Computed values

dissociation of [Ag(C₂H₇NO)(H₂O)]⁺ into [Ag(C₂H₇NO)(OH)] and H⁺ in aqueous solution, ligand, in any protonation state: ethanolamine by ωB97M-V/SMD//B3LYP-D4 with no outer waters and a literature proton hydration energy (remark: this method missed its lab check; the method's mean absolute error on like measurements is 4.1 log units) => pKa at 25 °C 10.3, standard Gibbs energy of reaction at 25 °C 58.9 kJ/mol
acid ionization of [Ce(C₂H₇O₇P₂)(H₂O)₇]³⁺ in water to H⁺ and the conjugate base [Ce(C₂H₆O₇P₂)(H₂O)₇]²⁺, ligand, in any protonation state: 1-hydroxyethane-1,1-diphosphonate by LC-ωPBE-D3(BJ)/SMD//B3LYP-D4 with no outer waters and a literature proton hydration energy (remark: the same calculation in ωB97M-V/SMD missed its lab check; the method's mean absolute error on like measurements is 4.1 log units) => pKa at 25 °C -6.6
dissociation of [Sc(C₆H₆O₇)(H₂O)₄]⁺ into [Sc(C₆H₅O₇)(H₂O)₄] and H⁺ in aqueous solution, ligand, in any protonation state: citrate by ωB97M-V/SMD//B3LYP-D4 with no outer waters and a literature proton hydration energy (remark: this method missed its lab check; the method's mean absolute error on like measurements is 4.1 log units) => pKa at 25 °C 0.1, standard Gibbs energy of reaction at 25 °C 0.5 kJ/mol
dissociation of [Sn(C₃H₃O₄)(H₂O)₃]⁺ into [Sn(C₃H₂O₄)(H₂O)₂], H₂O and H⁺ in water, ligand, in any protonation state: malonate by ωB97M-V/C-PCM//B3LYP-D4 with no outer waters and a literature proton hydration energy (remark: the same calculation in ωB97M-V/SMD missed its lab check) => pKa at 25 °C -4.8
loss of H⁺ from [Bi(SO₄)(H₂O)₆]⁺ with uptake of H₂O, giving neutral [Bi(SO₄)(OH)(H₂O)₆] in aqueous solution, ligand, in any protonation state: sulfate by PBE0-D3(BJ)/SMD//B3LYP-D4 with 12 explicit outer waters (remark: the same calculation in ωB97M-V/SMD missed its lab check; the method's mean absolute error on like measurements is 2.2 log units) => pKa at 25 °C 2.8
the aqueous equilibrium [Cd(C2H7O7P2)(H2O)4]⁺ ⇌ [Cd(C2H6O7P2)(H2O)4] + H⁺, ligand, in any protonation state: 1-hydroxyethane-1,1-diphosphonate by r²SCAN-D4/SMD//B3LYP-D4 with 12 explicit outer waters (remark: the same calculation in ωB97M-V/SMD missed its lab check; the method's mean absolute error on like measurements is 2.6 log units) => pKa at 25 °C -4.1
dissociation equilibrium [CeF₂(H₂O)₆]²⁺ ⇄ H⁺ + [CeF₂(OH)(H₂O)₄]⁺ + H₂O in aqueous medium by PBE0-D3(BJ)/SMD//B3LYP-D4 with 12 explicit outer waters (remark: the same calculation in ωB97M-V/SMD missed its lab check; the method's mean absolute error on like measurements is 2.2 log units) => pKa at 25 °C -0.1
reaction [Sb(H₃SiO₄)(OH)₂] + H₂O ⇌ [Sb(H₂SiO₄)(OH)₂(H₂O)]⁻ + H⁺ in aqueous solution, ligand, in any protonation state: silicate by ωB97M-V/SMD//B3LYP-D4 with no outer waters and a literature proton hydration energy (remark: this method missed its lab check; the method's mean absolute error on like measurements is 4.1 log units) => pKa at 25 °C 12.7, standard Gibbs energy of reaction at 25 °C 72.5 kJ/mol
the aqueous equilibrium [Co(C6H5N3)(H2O)5]³⁺ ⇌ [Co(C6H5N3)(OH)(H2O)4]²⁺ + H⁺, ligand, in any protonation state: benzotriazole by ωB97M-V/SMD//B3LYP-D4 with 12 explicit outer waters (remark: this method missed its lab check; the method's mean absolute error on like measurements is 1.6 log units) => pKa at 25 °C 0.6, standard Gibbs energy of reaction at 25 °C 3.3 kJ/mol
dissociation of [In(CH₂N₅)(CH₃N₅)(OH)(H₂O)₃]⁺ into [In(CH₂N₅)₂(OH)(H₂O)₃] and H⁺ in aqueous solution, ligand, in any protonation state: 5-aminotetrazolate by r²SCAN-D4/SMD//B3LYP-D4 with no outer waters and a literature proton hydration energy (remark: the same calculation in ωB97M-V/SMD missed its lab check; the method's mean absolute error on like measurements is 4.0 log units) => pKa at 25 °C 5.1
reaction [Zn(C₃H₄N₂)₂(H₂O)₄]²⁺ ⇌ [Zn(C₃H₄N₂)₂(OH)(H₂O)]⁺ + 2 H₂O + H⁺ in aqueous solution, ligand, in any protonation state: imidazole by PBE0-D3(BJ)/SMD//B3LYP-D4 with no outer waters and a literature proton hydration energy (remark: the same calculation in ωB97M-V/SMD missed its lab check; the method's mean absolute error on like measurements is 4.1 log units) => pKa at 25 °C 5.2
dissociation of aqueous [Cr(HSO₄)(H₂O)₅]²⁺ into [Cr(SO₄)(H₂O)₅]⁺ and H⁺, ligand, in any protonation state: sulfate by PBE0-D3(BJ)/SMD//B3LYP-D4 with 12 explicit outer waters (remark: the same calculation in ωB97M-V/SMD missed its lab check; the method's mean absolute error on like measurements is 2.2 log units; a structure keeps a stray imaginary mode) => pKa at 25 °C -4.6
dissociation of [Pt(C₂H₃O₂)(H₂O)₃]⁺ into [Pt(C₂H₃O₂)(OH)(H₂O)₂] and H⁺ in aqueous solution, ligand, in any protonation state: acetate by r²SCAN-D4/SMD//B3LYP-D4 with no outer waters and a literature proton hydration energy (remark: the same calculation in ωB97M-V/SMD missed its lab check; the method's mean absolute error on like measurements is 4.0 log units) => pKa at 25 °C 1.6
dissociation of [Pd(C₂H₃O₂)(H₂O)₃]⁺ into [Pd(C₂H₃O₂)(OH)(H₂O)₂] and H⁺ in aqueous solution, ligand, in any protonation state: acetate by DLPNO-CCSD(T)/CBS//B3LYP-D4 plus ωB97M-V/SMD solvation with no outer waters and a literature proton hydration energy (remark: the same calculation in ωB97M-V/SMD missed its lab check; the method's mean absolute error on like measurements is 4.4 log units) => pKa at 25 °C 2.7
reaction [CeF₃(H₂O)₄](aq) ⇌ [CeF₃(OH)(H₂O)₂]⁻(aq) + H₂O + H⁺(aq) by PBE0-D3(BJ)/SMD//B3LYP-D4 with no outer waters and a literature proton hydration energy (remark: the same calculation in ωB97M-V/SMD missed its lab check; the method's mean absolute error on like measurements is 4.1 log units) => pKa at 25 °C 14.1
reaction of [Hf(C₂H₃O₂)(OH)(H₂O)₄]²⁺ with H₂O in water to give [Hf(C₂H₃O₂)(OH)₂(H₂O)₄]⁺ and H⁺, ligand, in any protonation state: acetate by PBE0-D3(BJ)/SMD//B3LYP-D4 with 12 explicit outer waters (remark: the same calculation in ωB97M-V/SMD missed its lab check; the method's mean absolute error on like measurements is 2.2 log units) => pKa at 25 °C 4.3
dissociation of aqueous [Pt(C₃H₄N₂)(H₂O)₃]²⁺ into [Pt(C₃H₄N₂)(OH)(H₂O)₂]⁺ and H⁺, ligand, in any protonation state: pyrazole by PBE0-D3(BJ)/SMD//B3LYP-D4 with no outer waters and a literature proton hydration energy (remark: the same calculation in ωB97M-V/SMD missed its lab check; the method's mean absolute error on like measurements is 4.1 log units) => pKa at 25 °C -1.0
reaction [Sn(C₃H₂O₄)(H₂O)₂](aq) ⇌ [Sn(C₃H₂O₄)(OH)]⁻(aq) + H₂O + H⁺(aq), ligand, in any protonation state: malonate by r²SCAN-D4/SMD//B3LYP-D4 with no outer waters and a literature proton hydration energy (remark: the same calculation in ωB97M-V/SMD missed its lab check; the method's mean absolute error on like measurements is 4.0 log units) => pKa at 25 °C 2.6
the aqueous equilibrium [Cu(CH2N5)2(H2O)3] ⇌ [Cu(CH2N5)2(OH)(H2O)2]⁻ + H⁺, ligand, in any protonation state: 5-aminotetrazolate by ωB97M-V/C-PCM//B3LYP-D4 with no outer waters and a literature proton hydration energy (remark: the same calculation in ωB97M-V/SMD missed its lab check) => pKa at 25 °C 6.3
dissociation of aqueous [Ce(NO₃)(H₂O)₇]²⁺ into [Ce(NO₃)(OH)(H₂O)₆]⁺ and H⁺, ligand, in any protonation state: nitrate by ωB97M-V/SMD//B3LYP-D4 with 12 explicit outer waters (remark: this method missed its lab check; the method's mean absolute error on like measurements is 1.6 log units) => pKa at 25 °C 10.9, standard Gibbs energy of reaction at 25 °C 62.0 kJ/mol
dissociation of aqueous [Y(C₂H₃O₂)(H₂O)₆]²⁺ into [Y(C₂H₃O₂)(OH)(H₂O)₅]⁺ and H⁺, ligand, in any protonation state: acetate by ωB97M-V/SMD//B3LYP-D4 with no outer waters and a literature proton hydration energy (remark: this method missed its lab check; the method's mean absolute error on like measurements is 4.1 log units) => pKa at 25 °C 7.1, standard Gibbs energy of reaction at 25 °C 40.4 kJ/mol